{"formula": "gallium mononitride (GaN)", "case": "O–Be complex (ON–BeGa), charge 0, atom: Be with 3 N at 1.73 Å, part of the defect", "xc": "HSE06 ΔSCF on r2SCAN geometries", "remark": "such values missed their lab check, which had only other elements", "Be 1s core-level shift with respect to Be_Ga in the -1 charge state [eV]": 0.90}
{"formula": "4H-SiC", "sg": "P63mc", "case": "Be on Si's site next to Ga on Si's site, 4H polytype, charge -1, on the Si site with 4 C at 1.89 to 1.90 Å, atom: Be with 4 C at 1.82 to 2.20 Å, part of the defect", "xc": "r2SCAN ΔSCF", "remark": "such values missed their lab check, which had only other elements; the ground state's spin is unsure", "Be 1s core-level shift with respect to Be_Si in the -2 charge state [eV]": 0.78}
{"formula": "c-boron monoarsenide", "case": "Be–As complex (BeB–AsB), charge -1, atom: Be with 4 As at 2.12 to 2.14 Å, part of the defect", "xc": "r2SCAN ΔSCF", "remark": "such values missed their lab check, which had only other elements; one k-point can split like atoms by about 0.3 eV", "Be 1s core-level shift with respect to Be_B in the -1 charge state [eV]": 0.23}